Computed values

Compound; Case; Theory; Remark; Formation energy referenced to gas-phase SiH4 and H2 [eV]
SiH3SiH2SiH2 on the Co/Si-terminated (100) facet of CoSi after preadsorption of 1.9 Cp rings per nm²; slab cell with a surface area of 1.56 nm²; r2SCAN+rVV10//rev-vdW-DF2; "the same calculation in rev-vdW-DF2 missed its lab check on clean surfaces; an adsorbate has partly split; the slab's lower magnetic state isn't used"; -3.67